Computed values

We ran HSE06 on SrPr2Se4 (I-42d, no. 122) (remark: 4f levels left out) and found that its computed band-gap energy is 2.5 eV. We ran r²SCAN on Sr8AlRh3O16 (I-42m, no. 121) and found that its net spin moment is 0.0 μ_B/atom.